Computed values

Q: What does DFT (r2SCAN) give for CsCl-type CoSi (Pm-3m) (-4.5% biaxial strain in the (001) plane)?
A: The spin polarisation near the Fermi level is -24.63 %, the largest spin moment on one atom is 0.637 μB and the mean in-plane stress, positive in tension is -4.894 GPa.

Q: What does MS2 give for Fr2CuCl5 (P4/mmm)?
A: The spin polarisation near the Fermi level is 65.54 % and the largest spin moment on one atom is 0.593 μB.

Task: estimate the DFT (LDA) result for Pt2Pu (Fd-3m).
Answer: spin polarisation near the Fermi level 87.35 % and largest spin moment on one atom 4.889 μB

Q: What does DFT (r2SCAN) give for Ti3WO8 (Immm)?
A: The spin polarisation near the Fermi level is 58.78 % and the largest spin moment on one atom is 0.917 μB.

Q: What does DFT (r2SCAN) give for HFeOSe (Pm) ((010) biaxial strain, ε = -1%) (remark: doubtful)?
A: The spin polarisation near the Fermi level is 12.22 %.

Task: estimate the r²SCAN+rVV10 result for ReW2Te4Se2 (P3m1) (remark: doubtful).
Answer: spin polarisation near the Fermi level 9.20 % and largest spin moment on one atom 0.271 μB

Q: What does LAK give for V9O17 (P-1) (+1.5% biaxial strain in the (001) plane)?
A: The spin polarisation near the Fermi level is 99.95 %.

Task: estimate the DFT (PBEsol) result for Co6CuNi5 (Immm).
Answer: spin polarisation near the Fermi level -70.22 % and largest spin moment on one atom 1.662 μB

Q: What does DFT (PBEsol) give for VRh3As4 (Pm)?
A: The spin polarisation near the Fermi level is -13.40 %, the shear modulus (Hill average) is 66.98 GPa, the Young's modulus (Hill average) is 178.0 GPa, the largest spin moment on one atom is 0.334 μB, the Poisson's ratio (Hill average) is 0.328 and the longitudinal speed of sound in a polycrystal is 5.388 km/s.

Task: estimate the rMS-RPBEl result for MoHfSr2O6 (Fm-3m) (lattice parameters set to Ba2HfMoO6 values).
Answer: spin polarisation near the Fermi level 99.98 % and largest spin moment on one atom 1.624 μB

Q: What does hybrid DFT (HSE06) give for BaMoSe3 (P63/mmc)?
A: The spin polarisation near the Fermi level is 70.42 % and the largest spin moment on one atom is 1.487 μB.

Q: What does DFT (PBEsol) give for Al4AgCoRu3 (Fmm2) ((001) biaxial strain, ε = +2.4%)?
A: The spin polarisation near the Fermi level is -34.09 %, the largest spin moment on one atom is 1.609 μB, the energy relative to the unstrained cell is 9.395 meV/atom and the mean in-plane stress, positive in tension is 4.640 GPa.

Q: What does hybrid DFT (HSE06) give for Ni3Co (P-6m2) ((0001) biaxial strain, ε = +0.5%)?
A: The spin polarisation near the Fermi level is -55.95 % and the largest spin moment on one atom is 2.148 μB.
Measurements on unstrained Ni3Co (Fm-3m) find an ordered moment of 1.9 μB (for Co, neutron diffraction).

Q: What does hybrid DFT (HSE06) give for Co2RuAl4 (R3m)?
A: The spin polarisation near the Fermi level is 27.90 % and the largest spin moment on one atom is 2.081 μB.

Task: estimate the DFT (r2SCAN) result for Ni3SrO4 (P4/mmm) (remark: doubtful).
Answer: spin polarisation near the Fermi level -76.12 %

Task: estimate the DFT (PBEsol) result for CrAu4 (I4/m) (remark: doubtful).
Answer: spin polarisation near the Fermi level 36.36 %

Task: estimate the DFT (PBEsol) result for Al4MnPd5 (P4/mmm) (remark: not the ground state).
Answer: spin polarisation near the Fermi level -8.53 %, shear modulus (Hill average) 48.08 GPa, Young's modulus (Hill average) 131.6 GPa, elastic constant C11 191.9 GPa, elastic constant C12 152.2 GPa and elastic constant C13 155.9 GPa

Task: estimate the DFT (PBEsol) result for VNi2AgS4 (P-42m) ((001) biaxial strain, ε = +1%).
Answer: spin polarisation near the Fermi level -44.97 %, largest spin moment on one atom 0.493 μB, magnetocrystalline anisotropy (positive for an easy axis) 0.017 meV/atom, magnetocrystalline anisotropy per volume (positive for an easy axis) 0.136 MJ/m³, orbital moment of the most magnetic element 0.055 μB and energy relative to the unstrained cell 1.254 meV/atom

Q: What does DFT (r2SCAN) give for RuLuSr2O6 (P4/mmm) (remark: not the ground state; doubtful)?
A: The spin polarisation near the Fermi level is 7.36 %.

Q: What does DFT (PBEsol) give for CrC (I41/amd) (remark: doubtful: the cell's symmetry or starting geometry may have kept it from a lower structure)?
A: The spin polarisation near the Fermi level is 30.24 % and the largest spin moment on one atom is 0.542 μB.

Q: What does SCAN+rVV10 give for ReRbF6 (Fm-3m)?
A: The spin polarisation near the Fermi level is 100 % and the largest spin moment on one atom is 1.624 μB.

Q: What does DFT (r2SCAN) give for Sm3LaN4 (Pm-3m) (uniaxially strained by -1.2% along [110])?
A: The spin polarisation near the Fermi level is 99.75 %, the largest spin moment on one atom is 5.063 μB, the energy relative to the unstrained cell is 1.544 meV/atom and the uniaxial stress, positive in tension is -2.501 GPa.

Q: What does DFT (PBEsol) give for Zr4Co3NiSi4 (I-42m) (+0.5% biaxial strain in the (001) plane) (remark: doubtful: the smearing may have much effect on the result)?
A: The spin polarisation near the Fermi level is -15.66 % and the largest spin moment on one atom is 0.470 μB.

Task: estimate the DFT (r2SCAN) result for Cu4AgDy (F-43m) ((111) biaxial strain, ε = -1%).
Answer: spin polarisation near the Fermi level -60.74 % and largest spin moment on one atom 4.658 μB